DFT results

1. the gas-phase dissociative ionization e⁻ + Zn(OtBu)2 → Zn(OtBu) + OtBu⁺ (rearranged) + 2 e⁻: PBE0-D3(BJ)//ωB97X-D3(BJ) (remark: not checked against measurements) thermochemical threshold energy at 0 K 9.43 eV
2. the gas-phase dissociative electron attachment e⁻ + Ga(SiMe3)Cl2 → Ga(SiMe3)Cl + Cl⁻: r2SCAN-D4//ωB97X-D3(BJ) (remark: not checked against measurements) thermochemical threshold energy at 0 K 0.73 eV
3. reaction CF₂ClI(g) + e⁻ → CF₂Cl(g) + I⁻(g): B2GP-PLYP-D3(BJ)//ωB97X-D3(BJ) (remark: not checked against measurements) thermochemical threshold energy at 0 K -0.92 eV
4. the gas-phase ion-pair formation e⁻ + AlH(SiH3) → Al(SiH3)⁺ + H⁻ + e⁻: r2SCAN-D4//ωB97X-D3(BJ) (remark: not checked against measurements) thermochemical threshold energy at 0 K 8.97 eV
5. the gas-phase dissociative ionization e⁻ + WO(OMe)2 → W(OMe)2 + O⁺ + 2 e⁻: ωB97M-V//ωB97X-D3(BJ) (remark: not checked against measurements; a ground state's spin is unsure) thermochemical threshold energy at 0 K 21.01 eV
6. gas-phase electron-impact dissociative ionization e + AsH₂(NH₂) → AsH₂⁺ + NH₂ + 2e: B2GP-PLYP-D3(BJ)//ωB97X-D3(BJ) (remark: not checked against measurements) thermochemical threshold energy at 0 K 12.00 eV
7. gas-phase dissociative attachment (e + HfCl(NH₂)₂ → NH₂⁻ + HfCl(NH₂)): B2GP-PLYP-D3(BJ)//ωB97X-D3(BJ) (remark: not checked against measurements; the spin-orbit correction may lower a closed shell slightly too much) thermochemical threshold energy at 0 K 3.79 eV
8. gas-phase electron-impact dissociative ionization e + GeCl(OH)₃ → GeCl(OH)₂⁺ + OH + 2e: ωB97M-V//ωB97X-D3(BJ) (remark: not checked against measurements) thermochemical threshold energy at 0 K 12.28 eV
9. gas-phase dissociative ionization e⁻ + GaCl3(NHMe2) → GaCl2(NHMe2) + Cl⁺ + 2 e⁻: B2GP-PLYP-D3(BJ)//ωB97X-D3(BJ) (remark: not checked against measurements) thermochemical threshold energy at 0 K 17.44 eV
10. dissociative attachment process e + RuOF₃ → F + RuOF₂⁻ in the gas phase: B2GP-PLYP-D3(BJ)//ωB97X-D3(BJ) (remark: not checked against measurements; spin-contaminated) thermochemical threshold energy at 0 K 0.57 eV
11. the gas-phase dissociative electron attachment e⁻ + CO(OH)2 → C(OH)2⁻ (as loosely held pieces) + O, parent molecule: carbonic acid: B2GP-PLYP-D3(BJ)//ωB97X-D3(BJ) (remark: not checked against measurements) thermochemical threshold energy at 0 K 5.05 eV
12. the gas-phase ion-pair formation e⁻ + SiEt(OMe)2 → SiEt(OMe)⁺ + OCH3⁻ + e⁻: CCSD(T)//ωB97X-D3(BJ) (remark: not checked against measurements) thermochemical threshold energy at 0 K 9.65 eV